Calculated properties

Q: What does revPBE give for NiCuZn₂ in #123?
A: The calculated bandgap is 0.0 eV.

Task: estimate the GGA-PBE result for IrSi in P213 (remark: doubtful: it includes the strain energy of another functional's geometry).
Answer: E_form -0.6 eV per atom
Measurements on IrSi (Pnma) find a formation enthalpy of -134 kJ/mol (298 K).

Task: estimate the SevenNet-l3i5+D3(BJ) (machine-learned potential) result for the (112̄0) ferroelectric lithium metatantalate surface in #161 (t_film = 7.7 Å).
Answer: surface formation energy 1.6 J/m²

Task: estimate the DFT-LDA result for InGa₃SbP₃ in #160.
Answer: E_form -0.2 eV per atom

Q: What does r²SCAN give for HfPtS₂Se₂ in #44?
A: The calculated direct band gap is 0.752 eV.

Task: estimate the GGA-PBEsol result for the (010) Ta₂WMo₂ surface in #69 (t_film = 9.1 Å).
Answer: average nearest-neighbour interatomic distance 2.706 Å, film thickness (nucleus to nucleus) 6.891 Å and minimum interatomic distance 2.674 Å

Task: estimate the GGA-PBE result for W₃CrO₁₂ in #25.
Answer: mean atomic volume 14 Å3/atom

Q: What does PBE+D3(BJ) give for a sheet of In2SbBi in P4mm (4 layers)?
A: The calculated bandgap is 0.0 eV.

Q: What does GGA-PBE give for the (110) CoNiCu surface in #107 (t_film = 5.2 Å)?
A: The net magnetic moment μ is 0.8 μB per atom.

Q: What does GGA-PBE give for neutral antisite Ge on the Si sublattice (site 2 of 3) in Si₃C₂Ge in #4 (24-atom simulation cell)?
A: The electronic DOS in a window of about ±0.4 eV centered on the Fermi energy is 0.121 states/eV per atom.

Task: estimate the PBE0@PBE result for hafnium zirconate (HfZrO₄) in #7.
Answer: calculated widest band gap in the vicinity of the Fermi level 6.635 eV and calculated energy of the lowest unoccupied state relative to the highest occupied state 6.635 eV

Task: estimate the GGA-PBEsol result for the (0001) surface plane of tripotassium phosphide (K₃P) in #194 (t_film = 19.4 Å).
Answer: ionization potential 2.0 eV

Q: What does GGA-PBE give for the (100) CoNiSi₂ surface in #4 (t_film = 13.2 Å)?
A: The WF is 4.9 eV.

Q: What does GGA-PBE give for CsRbW₄O₁₂ in #216?
A: The mean atomic volume is 16 Å3/atom.

Q: What does GGA-PBE give for the (110) surface of Ni3Al4 in C2/m (7.2 Å film)?
A: The WF is 4.2 eV.

Task: estimate the PET-MAD-S 1.6 (machine-learned potential) result for the (010) K₂PbSiTe₄ surface in #12 (t_film = 6.3 Å).
Answer: surface formation energy 0.2 J/m²